When a Ga atom (bonded to 4 O; 3.18 Å from the defect) at interstitial H (charge -1; as H on metal; nearest metals Zn at 1.6 Å, Zn at 2.0 Å, Zn at 2.6 Å, Ga at 3.1 Å and Ga at 3.2 Å) in low-density amorphous InGaZnO4 (5.53 g/cm³) is calculated with LAK on r2SCAN geometries (remark: such values missed their lab check; a learned potential made the glass; usually not the lowest form at this charge), the gallium-71 quadrupolar coupling C_Q is 18.5 MHz. When a Ga atom (bonded to 4 O at 1.84 to 1.89 Å) in Ga2O3 in the amorphous state (melt-quench model no. 4, without defects) is calculated with LAK on r2SCAN geometries (remark: such values missed their lab check; a learned potential made the glass), the gallium-71 quadrupolar coupling C_Q is -8.8 MHz.